Q: What does optB86b-vdW give for CaYSe4 in P4mm?
A: The density is 5.33 g/cm³, the energy above competing phases is 66 meV/atom and the states at Fermi level is 0.38 per eV per atom.

Task: estimate the r2SCAN+rVV10 result for orthorhombic B2KNbO6 in No. 31.
Answer: static dielectric constant 10.1